1. single Ru atom adsorbed on a pseudomorphic Co single layer on Ru(0001): PBEsol (remark: functionals disagree on its spin; the added element's arrangement is assumed) energy in the hcp hollow less that in the fcc hollow -0.481 eV